DFT results

DSH gives a neutral Ca vacancy defect in CaMg2MnSe4 (calcium magnesium manganese selenide) (Fmmm) (32 atoms per supercell) a calculated max. energy gap near E_F of 1.063 eV, a calculated highest occupied to lowest unoccupied eigenvalue gap of 0.722 eV, a net spin magnetisation per cell of 0.000 Bohr magnetons and a maximum site-projected spin moment of 4.661 Bohr magnetons.

PET-OMat-S (machine-learned potential) predicts that a Zn-on-Ni substitution in L12 trinickel silicide (on 1 of 24 sublattice sites) has a ΔE_sub of 0.44 eV.